Crystal; Space group; Functional; Result
cubic Tl₂InNpO₆; Fm3̄m, cubic; DFT-HSE06; "calculated Eg (direct) 1.22 eV; calculated E_gap with SO coupling 0.96 eV; calculated minimum direct band gap with spin-orbit coupling 0.96 eV"
tetragonal Cs₂USCl₅; I4mm, tetragonal; DFT-HSE06; calculated Eg (direct) 3.12 eV
KBa2P5; Cmc21; DFT-HSE06; "calculated Eg (direct) 1.40 eV; calculated E_gap with SO coupling 1.15 eV"
orthorhombic CuSbS; Pnma, orthorhombic; DFT-HSE06; "calculated Eg (direct) 0.65 eV; calculated E_gap with SO coupling 0.58 eV; calculated minimum direct band gap with spin-orbit coupling 0.61 eV"